First-principles data

r²SCAN+rVV10 predicts that CO2 on the clean, siloxane-closed (0001) surface of α-quartz SiO2 (molecularly adsorbed at 0.70 per nm²) (remark: not checked against measurements) has an E_ads (negative for stable adsorption) of -0.22 eV. r²SCAN+rVV10 predicts that BuSH adsorbed on bare Si(100), with buckled dimers (p(2×2)) (coverage 0.85 per nm², intact) (remark: this method missed its lab check) has an E_ads (negative for stable adsorption) of -1.54 eV. r²SCAN+rVV10//rev-vdW-DF2 gives CH3OH* on PhEt-covered Ru(0001) (1.3 PhEt nm⁻²) (1.59 nm² cell, PhEt: ethylbenzene) (remark: the same calculation in rev-vdW-DF2 missed its lab check on clean surfaces) an adsorption energy (negative values indicate binding) of -0.77 eV. r²SCAN+rVV10 predicts that CoCp(CO)2 adsorbed on bare Mo(110) (molecularly adsorbed at 0.89 per nm²) (remark: this method missed its lab check) has an E_ads (negative for stable adsorption) of -4.54 eV. rev-vdW-DF2//r²SCAN+rVV10 predicts that Zr(NMe2)4 adsorbed on Ge(100)-(2×1), with one Cl on each dimer atom (molecularly adsorbed at 0.78 per nm²) (remark: not checked against measurements; the gap nearly closes, so it's sensitive to the cell and method; at best metastable, as a reacted form is lower in r2SCAN+rVV10) has an E_ads (negative for stable adsorption) of -0.64 eV. rev-vdW-DF2//r²SCAN+rVV10 gives trisilylamine adsorbed on fluorinated monoclinic HfO2(001), with 7.6 bridging F per nm² (molecularly adsorbed at 0.95 per nm²) (remark: not checked against measurements; one of several forms of this termination; the surface is metastable, as it has a lower form; at best metastable, as a reacted form is lower in r2SCAN+rVV10) an E_ads (negative for stable adsorption) of -0.81 eV. ωB97M-V//r²SCAN+rVV10 gives atomic Cl adsorbed on fluorinated α-Al2O3(0001), with 15.3 bridging F per nm² (adsorbate surface density 0.73 × 10¹⁸ m⁻²) (remark: not checked against measurements) an E_ads (negative for stable adsorption) of -0.08 eV and an E_ads (vs. ½ Cl2) of 1.17 eV. RPBE//rev-vdW-DF2 predicts that acetylacetone (Hacac) adsorbed on the Ir(211) surface (Hacac: acetylacetone (enol)) (remark: the same calculation in rev-vdW-DF2 missed its lab check) has an adsorption energy (negative values indicate binding) of -0.80 eV and a formation energy relative to CH4(g), H2O(g) and H2(g) of 5.32 eV. r²SCAN+rVV10 predicts that HexSH adsorbed on W(110), with half a layer of O in threefold hollows (2×1) (molecularly adsorbed at 0.88 per nm²) (remark: not checked against measurements; at best metastable, as a reacted form is lower in r2SCAN+rVV10) has an E_ads (negative for stable adsorption) of -1.65 eV. rev-vdW-DF2//r²SCAN+rVV10 gives W(NtBu)2(NMe2)2 adsorbed on β-Si3N4(0001) with 6.0 F and 6.0 NH per nm² (molecularly adsorbed at 0.67 per nm²) (remark: not checked against measurements) an E_ads (negative for stable adsorption) of -0.63 eV. RPBE//rev-vdW-DF2 gives Al(N(CH3)2)2(Me-amd)* on Al–Co-terminated CoAl(110) (Me-amd: N,N'-dimethylacetamidinate) (remark: the same calculation in rev-vdW-DF2 missed its lab check) an adsorption energy (negative values indicate binding) of 0.31 eV and a formation energy w.r.t. Al(s) + CH4(g) + NH3(g) + H2(g) of 9.03 eV. RPBE-D3//r²SCAN+rVV10 predicts that GeH4/β-Ga2O3(010) (clean surface) (molecularly adsorbed at 0.73 per nm²) (remark: not checked against measurements; the surface is metastable, as it has a lower form; at best metastable, as a reacted form is lower in r2SCAN+rVV10) has an E_ads (negative for stable adsorption) of -0.48 eV. rev-vdW-DF2//r²SCAN+rVV10 predicts that SiCl4/AlN(10-10)-(NH2,H) with one NH2 on every top Al and one H on every top N (molecularly adsorbed at 1.08 per nm²) (remark: not checked against measurements) has an E_ads (negative for stable adsorption) of -0.85 eV. rev-vdW-DF2 gives pyrrole adsorbed on bare NiSi(010), in the setting Pnma, whose b is the shortest axis (molecularly adsorbed at 0.89 per nm²) (remark: not checked against measurements; the thin slab distorts; the surface is metastable, as it has a lower form) an E_ads (negative for stable adsorption) of -1.50 eV.